Simulation summary

Crystal, Symmetry, System, Theory, Remark, Result
K2PdF3Br, Amm2, "(010) surface, 14.8 Å film", GGA-PBEsol, -, calculated band-gap energy 0.8 eV
rhombohedral IrF₃(112̄0) surface, #167, 9.9 Å film, r2SCAN+SOC, doubtful: it includes the strain energy of another functional's geometry, surface energy per unit area 1.3 J m-2
AuGaTe2, P1, "Bi substituting for Te (site 1 of 4), 1 in 12", optPBE-vdW, -, substitution energy E_sub 0.5 eV
orthorhombic Cs₂HgClBr₃(100) surface, #71, 5.4 Å film, HSE, -, calculated band-gap energy 2.8 eV